Computed values

When NaSn2(AsO4)3 (space group R-3c) is calculated with r2SCAN, the volume per atom is 15 Å3/atom.

When RuPt3 (space group P4/mmm) is calculated with r2SCAN, the lightness in the CIE L*a*b* color space is 90, the a* value is 1, the b* is 2 and the CIELAB chroma C* is 2.

When V6InSi (space group Pm-3) is calculated with r2SCAN, the unscreened plasma energy of the conduction electrons is 2.16 eV, the lowest bulk plasmon energy is 18.89 eV, the plasmonic figure of merit −ε′/ε″ at 633 nm is 0.00, the solar energy absorption of an opaque layer is 38 %, the luminous transmittance of a 10 nm thick film is 17 % and the absorptive part ε_2 of the interband dielectric function averaged from 800 to 2500 nm is 52.

We ran r2SCAN+rVV10 on CsLu5Se8 (space group C2/m) and found that its electron m* (∥ b) is 0.21 m_e, its conduction-band effective mass at 21° from the normal to the (001) plane is 1.0 m_e and its electron effective mass at 2° from [10−1] is 1.6 m_e.